Crystal & Theory & Result \\
\hline
film of MgCl$_2$ (0001) on hexagonal MoTe$_2$ (0001) & r2SCAN+rVV10 & work of separation (WoS) 0.254 J/m^2; closest atomic contact across the interface 3.95 Å; interface dipole potential -0.119 eV \\
Pm-3m BaSnO3(100) on C2/m AlNbO4(001) & r2SCAN+rVV10 with HSE06 band edges & valence band offset (BaSnO$_3$ relative to AlNbO$_4$) 1.00 eV; conduction band offset (BaSnO$_3$ relative to AlNbO$_4$) -1.53 eV \\
ZrCuSiAs-type MnSmAsO & r²SCAN & cell volume per atom 18.0 Å3/atom \\
TaSe$_2$/monolayer MoS$_2$ junction & r2SCAN+rVV10 & W$_{ad}$ (unrelaxed) 0.301 J/m^2; interfacial separation d$_{int}$ 3.37 Å; contact work function 5.62 eV; vacuum level shift on adding the 2D layer -0.0662 eV \\